Computed values

CaZr(PO4)2 (space group Pnma)
functional: HSE06 hybrid DFT
calculated electronic band gap: 6.30 eV

Co2Ir (space group P-3m1)
functional: r2SCAN meta-GGA
G: 91 GPa
Young's modulus of elasticity: 245 GPa

YNi2 (space group P6/mmm)
functional: DFT-LDA
net magnetization: 0.00 μB per atom

V2GeAs (space group P21/m)
functional: r2SCAN meta-GGA
highest magnetic moment on any atom: 1.69 μ_B
magnetization: 0.00 T
magnitude of the spin polarisation of the Fermi-level density of states: 0.00 %

BaTa10W12As4 (space group P4/mmm)
functional: r²SCAN+rVV10
G: 80 GPa
Young's modulus of elasticity: 206 GPa

VFe5CoPd (space group P4/mmm)
functional: r2SCAN meta-GGA
highest magnetic moment on any atom: 3.03 μ_B
magnetization: 0.00 T
magnitude of the spin polarisation of the Fermi-level density of states: 0.00 %

TiV3O4 (space group P-4m2)
functional: r2SCAN meta-GGA
E_form: -2.27 eV/atom

AgHfF7 (space group P21)
functional: HSE06 hybrid DFT
volume: 14.0 Å3/atom